r2SCAN+rVV10 run on PdRh2Se4 (space group C2/m) finished: magnetic moment = 0.00 μB per atom
r2SCAN+rVV10 run on OsPS (space group P21/c, No. 14) finished: magnetic moment = 0.00 μB per atom